Ni2GeO4 (space group Pnma, No. 62) by the spin-polarised Bethe-Salpeter equation (on G0W0's levels from HSE06) => energy of the lowest d-d exciton by the Bethe-Salpeter equation 0.75 eV
Li8TcO6 (space group R-3) by the spin-polarised Bethe-Salpeter equation (on G0W0's levels from HSE06) => energy of the lowest d-d exciton by the Bethe-Salpeter equation 3.32 eV